1. TiAlO3 in Pnma: r²SCAN average volume per atom 9.0 Å³/atom